{"formula": "FeCl2", "case": "2D slab, bilayer, 180° twist, Cl on top of Cl", "xc": "rev-vdW-DF2", "D(E) averaged from about 0.2 eV below to about 0.2 eV above EF [states/eV per atom]": 0.801, "electron spin polarization in an energy window around EF [%]": -100, "maximum local spin moment [Bohr magnetons]": 3.498, "interlayer binding energy of the bilayer [J/m²]": 0.161}
{"formula": "NiTe", "case": "2D slab, double layer, interlayer rotation 180°, Te over a subsurface Te site", "xc": "DFT-r2SCAN", "D(E) averaged from about 0.2 eV below to about 0.2 eV above EF [states/eV per atom]": 0.752}
{"formula": "TaSe2", "case": "2D slab, parallel-stacked bilayer, Se on top of Se", "xc": "HSEsol", "D(E) averaged from about 0.2 eV below to about 0.2 eV above EF [states/eV per atom]": 0.474}
{"formula": "Ni3GaTe2", "case": "sheet, two layers, turned 180°, Te over Ni", "xc": "r²SCAN+D3(BJ)", "D(E) averaged from about 0.2 eV below to about 0.2 eV above EF [states/eV per atom]": 0.579, "interlayer binding energy of the bilayer [J/m²]": 0.459}